compound; theory; remark; log10(kf/s⁻¹) at 200 °C; log10(kf/s⁻¹) at 300 °C; log10(kf/s⁻¹) at 400 °C; 300 °C reverse rate constant per site at unit coverages, log10(k/s⁻¹); log10 of the reaction probability per incident gas molecule at 300 °C
CH3CH2OH(a) → CH3CH2O(a) + H(a) on the Mo(110) facet; harmonic transition-state theory on r²SCAN+rVV10//rev-vdW-DF2; the same calculation in rev-vdW-DF2 missed its lab check on barriers; 11.8; 12.0; 12.2; -3.6; 0.0